Simulation summary

When Cs2SiCl5Br [I4mm, #107] is calculated with hybrid DFT (HSE06), the volume is 32.3 Å³/atom.
When Zr2PtS6 [P-3m1, #164] is calculated with DFT (LDA), the effective mass of electrons is 0.57 m_0.
We ran hybrid DFT (HSE06) on MgHg2SSe2 [Cmc2_1, #36] and found that its effective mass of electrons is 0.12 m_0.
We ran DFT (LDA) on TiVSn2S8 [P-3m1, #164] (remark: doubtful: it includes the strain energy of another functional's geometry) and found that its ΔEf is -0.80 eV atom⁻¹.
When Ge2Sn3C3 [Pm, #6] is calculated with PET-OMAD-S (machine-learned potential), the volume is 17.6 Å³/atom.
When BaBi2PdO5 [P4/mbm, #127] is calculated with DFT (r2SCAN) (remark: doubtful), the effective mass of electrons is 1.45 m_0.
We ran DFT-PBEsol on NbGeC2 [P3m1, #156] (under biaxial strain of +2% in the (0001) plane) and found that its near-Fermi-level density of states (DOS, window half-width ≈ 0.4 eV) is 0.326 states/eV per atom, its E_strained − E_unstrained is 10.93 meV per atom and its average in-plane stress (σxx + σyy)/2 (tensile > 0) is 6.778 GPa.
When AuCuZn2 [Pmmn] (-2.4% biaxial strain in the (001) plane) is calculated with PET-OMat-S (machine-learned potential) (remark: without LO-TO splitting), the top zone-centre optical mode is 213 1/cm.
We ran DFT (LDA) on Sc4PAsBi2 [Imma] (C2/m order with 62% unlike pairs) (remark: doubtful: it includes the strain energy of another functional's geometry) and found that its energy relative to the P2/m ordering with 46% unlike pairs is 48.73 meV per atom.
We ran PBEsol+DMFT on MoMnFeZn [F-43m, #216] (under biaxial strain of -1.5% in the (001) plane) and found that its calculated energy band gap is 0.00 eV.
When LaCoZn3 [Pm-3m, #221] (15 GPa) is calculated with PBEsol+U+SOC, the net magnetization is 0.00 μB per atom.
We ran QSGW on RuGa2 [Fddd] (+1% biaxial strain in the (001) plane, other dimensions held) and found that its calculated minimum vertical band gap is 1.588 eV.
When CuCN [P6mm, #183] (under biaxial strain of +1.2% in the (11-20) plane) is calculated with DFT (r2SCAN), the volume is 16.1 Å³/atom.
We ran DFT-PBEsol on LiBaCoH6 [F-43m, #216] and found that its calculated minimum vertical band gap is 1.878 eV.
Experiment gives Pd2Si (P-62m) at ambient pressure a band gap of 0 eV (a metal, no gap). We ran vdW-DF on Pd2Si [P6_3/mmc, #194] (20 GPa) and found that its calculated energy band gap is 0.00 eV.
We ran WC on LaZn3Al [I4mm, #107] and found that its near-Fermi-level density of states (DOS, window half-width ≈ 0.2 eV) is 0.443 states/eV per atom.